Calculated properties

Ti5Co6Ni [Immm, #71] | r2SCAN | largest Co–ligand distance in the first coordination shell 2.914 Å
FeCo3Si2 [C2/m, #12], under 7.5 GPa pressure | PBEsol | largest Co–ligand distance in the first coordination shell 2.815 Å | ΔV/V0 -2.977 %
Mn2Fe4CoNi5 [Pmm2, #25], uniaxial [010] strain of +1% | PBEsol | largest Co–ligand distance in the first coordination shell 2.486 Å | average transverse strain -0.362 %
CoNi3Si8 [Cmmm], +0.75% biaxial strain in the (010) plane | r2SCAN | largest Co–ligand distance in the first coordination shell 2.304 Å | out-of-plane strain normal to (010) -0.863 %
CoFeBi2O8 [Cmmm, #65] | r2SCAN | largest Co–ligand distance in the first coordination shell 2.081 Å
RuCo2Ni [Cm], +1.5% biaxial strain in the (010) plane | PBEsol | largest Co–ligand distance in the first coordination shell 2.579 Å | out-of-plane strain normal to (010) -0.871 %
CoGaGe [Pnma, #62], (001) in-plane biaxial strain of -1.5% | r2SCAN | largest Co–ligand distance in the first coordination shell 2.641 Å | out-of-plane strain normal to (001) 1.436 %
Ti3Co2Si3 [Cmcm, #63] | r2SCAN | largest Co–ligand distance in the first coordination shell 2.334 Å
Fe2Co7Pt3 [Cm, #8], (001) in-plane biaxial strain of -1% | PBEsol | largest Co–ligand distance in the first coordination shell 2.746 Å | out-of-plane strain normal to (001) 0.793 %
Ti2Ta2CoAl7 [Imm2, #44], (001) in-plane biaxial strain of -1% | PBEsol | largest Co–ligand distance in the first coordination shell 2.765 Å | out-of-plane strain normal to (001) 0.839 %
W2Co3PtNi2 [Pmm2, #25], uniaxial [001] strain of +1.5% | r2SCAN | largest Co–ligand distance in the first coordination shell 2.841 Å | average transverse strain -0.559 %
Ta2WCo5 [Pmmm, #47], under 4 GPa pressure | r2SCAN | largest Co–ligand distance in the first coordination shell 2.712 Å | ΔV/V0 -1.441 %
W2CoIr [Pmma, #51], (010) in-plane biaxial strain of -0.75% | r2SCAN | largest Co–ligand distance in the first coordination shell 2.739 Å | out-of-plane strain normal to (010) 0.498 %
Ti3Co5 [Cmmm], -0.5% uniaxial strain along [001] | PBEsol | largest Co–ligand distance in the first coordination shell 2.801 Å | average transverse strain 0.170 %
ScCoZn [Imma, #74], (100) in-plane biaxial strain of -1% | r2SCAN | largest Co–ligand distance in the first coordination shell 2.987 Å | out-of-plane strain normal to (100) 1.054 %